According to r2SCAN, Ga₂SrGeN₄ (P2₁) has a density ρ of 5.56 g/cm^3, an energy above the convex hull of competing phases of 193 meV atom⁻¹ and an atomization energy per atom of 4.31 eV/atom.

According to r²SCAN+rVV10, BiAl3Te6 (P-1) has a density ρ of 5.01 g/cm^3, an energy above the convex hull of competing phases of 61 meV atom⁻¹ and an atomization energy per atom of 3.28 eV/atom.

At the r2SCAN level, InScBa₃N₄ (C2/c) shows a density ρ of 4.72 g/cm^3, an energy above the convex hull of competing phases of 106 meV atom⁻¹, an atomization energy per atom of 4.41 eV/atom and a density of states at the Fermi energy of 0.22 per eV per atom.

According to r2SCAN, Mn₂NF (Cmmm) has a density ρ of 4.92 g/cm^3, an energy above the convex hull of competing phases of 38 meV atom⁻¹, an atomization energy per atom of 4.44 eV/atom and a density of states at the Fermi energy of 0.19 per eV per atom.

According to r²SCAN+rVV10, Bi₃Ag (P-1) has a density ρ of 9.99 g/cm^3, an energy above the convex hull of competing phases of 31 meV atom⁻¹, an atomization energy per atom of 2.67 eV/atom and a density of states at the Fermi energy of 0.18 per eV per atom.

According to r²SCAN+U, FeCmO₃ (R3c) has a density ρ of 9.83 g/cm^3 and an energy above the convex hull of competing phases of 30 meV atom⁻¹.

According to r2SCAN, Pd₂Ti₄La (Cmmm) has a density ρ of 6.56 g/cm^3, an energy above the convex hull of competing phases of 39 meV atom⁻¹, an atomization energy per atom of 4.81 eV/atom and a density of states at the Fermi energy of 1.03 per eV per atom.

According to r2SCAN, MoBaS₃ (P-1) has a density ρ of 4.51 g/cm^3, an energy above the convex hull of competing phases of 83 meV atom⁻¹, an atomization energy per atom of 4.78 eV/atom and a density of states at the Fermi energy of 0.13 per eV per atom.

According to r2SCAN, Ti2Si5 (Cmcm) has a density ρ of 3.57 g/cm^3, an energy above the convex hull of competing phases of 224 meV atom⁻¹, an atomization energy per atom of 4.92 eV/atom and a density of states at the Fermi energy of 0.33 per eV per atom.

According to r²SCAN+U, Fe8Ti3O18 (C2/m) has a density ρ of 4.06 g/cm^3 and an energy above the convex hull of competing phases of 74 meV atom⁻¹.

At the r2SCAN level, Re₂MoNaO₆ (P-1) (no spin) shows a density ρ of 8.37 g/cm^3 and an atomization energy per atom of 5.67 eV/atom.

At the r²SCAN+rVV10 level, La2YB3N6 (P-1) shows a density ρ of 5.50 g/cm^3, an energy above the convex hull of competing phases of 35 meV atom⁻¹ and an atomization energy per atom of 6.66 eV/atom.

According to r2SCAN, VULiO₆ (P2₁/c) has a density ρ of 5.21 g/cm^3, an energy above the convex hull of competing phases of 36 meV atom⁻¹ and an atomization energy per atom of 6.03 eV/atom.

According to r2SCAN, TaCu₂O₄ (P-1) has a density ρ of 6.69 g/cm^3, an energy above the convex hull of competing phases of 46 meV atom⁻¹ and an atomization energy per atom of 5.70 eV/atom.

At the r2SCAN level, Ti₂ZrC (R-3m) shows a density ρ of 5.28 g/cm^3, an energy above the convex hull of competing phases of 30 meV atom⁻¹, an atomization energy per atom of 6.20 eV/atom and a density of states at the Fermi energy of 0.56 per eV per atom.

At the r2SCAN level, CoKCsH₃ (C2/m) shows a density ρ of 2.29 g/cm^3, an energy above the convex hull of competing phases of 153 meV atom⁻¹ and an atomization energy per atom of 2.31 eV/atom.

At the r2SCAN level, Sn₁₂Fe₄ThSr₃ (Pm-3n) shows a density ρ of 7.44 g/cm^3, an energy above the convex hull of competing phases of 195 meV atom⁻¹, an atomization energy per atom of 3.62 eV/atom and a density of states at the Fermi energy of 0.50 per eV per atom.

At the r2SCAN level, Pt₂NiScLa₂C₄ (Pm) shows a density ρ of 8.33 g/cm^3 and an energy above the convex hull of competing phases of 102 meV atom⁻¹.

According to r2SCAN, vacancy-ordered double perovskite cesium hexachlorostannate(IV) has a density ρ of 3.46 g/cm^3, an energy above the convex hull of competing phases of -85 meV atom⁻¹ and an atomization energy per atom of 3.18 eV/atom.

At the r2SCAN level, ZrBi₂CaS₆ (C2) shows a density ρ of 4.62 g/cm^3, an energy above the convex hull of competing phases of 26 meV atom⁻¹ and an atomization energy per atom of 4.23 eV/atom.

According to r2SCAN, Fe₉Ge (C2) has a density ρ of 7.82 g/cm^3, an energy above the convex hull of competing phases of 100 meV atom⁻¹, an atomization energy per atom of 4.54 eV/atom and a density of states at the Fermi energy of 0.50 per eV per atom. When Fe0.9Ge0.1 (α solid solution, Im-3m) is measured, the density is 7.97 g/cm³ (heat treated at 1000 C).

At the r²SCAN+rVV10 level, AlRu₃Sb₄ (Pmn2₁) shows a density ρ of 8.78 g/cm^3, an energy above the convex hull of competing phases of 74 meV atom⁻¹, an atomization energy per atom of 4.70 eV/atom and a density of states at the Fermi energy of 0.16 per eV per atom.

According to r²SCAN+rVV10, AgGeSb₂ (Pm) has a density ρ of 6.87 g/cm^3, an energy above the convex hull of competing phases of 58 meV atom⁻¹, an atomization energy per atom of 3.15 eV/atom and a density of states at the Fermi energy of 0.13 per eV per atom.

According to r2SCAN, NiCo₁₂ (R-3) has a density ρ of 9.07 g/cm^3, an energy above the convex hull of competing phases of 16 meV atom⁻¹, an atomization energy per atom of 4.71 eV/atom and a density of states at the Fermi energy of 0.87 per eV per atom.

At the r2SCAN level, Fe₃Ge (Immm) shows a density ρ of 8.11 g/cm^3, an energy above the convex hull of competing phases of 36 meV atom⁻¹, an atomization energy per atom of 4.51 eV/atom and a density of states at the Fermi energy of 0.49 per eV per atom.

At the r²SCAN+rVV10 level, InRhRuSb₄ (Pc) shows a density ρ of 8.51 g/cm^3, an energy above the convex hull of competing phases of 45 meV atom⁻¹, an atomization energy per atom of 4.09 eV/atom and a density of states at the Fermi energy of 0.19 per eV per atom.

At the r²SCAN+U level, InNiO₃ (P2₁/c) shows a density ρ of 7.25 g/cm^3 and an energy above the convex hull of competing phases of 63 meV atom⁻¹.

At the r²SCAN+rVV10 level, CuInSn2SiN4 (Pc) shows a density ρ of 6.13 g/cm^3, an energy above the convex hull of competing phases of 159 meV atom⁻¹ and an atomization energy per atom of 4.42 eV/atom.

At the r²SCAN+rVV10 level, MoHf₃As₆ (P2₁/m) shows a density ρ of 9.25 g/cm^3, an energy above the convex hull of competing phases of 134 meV atom⁻¹, an atomization energy per atom of 5.14 eV/atom and a density of states at the Fermi energy of 0.45 per eV per atom.

At the r2SCAN level, Nb₂Zr₃Ge₃ (Cmcm) shows a density ρ of 7.53 g/cm^3, an energy above the convex hull of competing phases of 22 meV atom⁻¹, an atomization energy per atom of 6.00 eV/atom and a density of states at the Fermi energy of 0.43 per eV per atom.

At the r²SCAN+U level, Mn2AlO2F3 (Pnma) shows a density ρ of 4.01 g/cm^3 and an energy above the convex hull of competing phases of 59 meV atom⁻¹.

At the r2SCAN level, YMo (R-3m) shows a density ρ of 6.08 g/cm^3, an energy above the convex hull of competing phases of 310 meV atom⁻¹, an atomization energy per atom of 4.57 eV/atom and a density of states at the Fermi energy of 0.86 per eV per atom.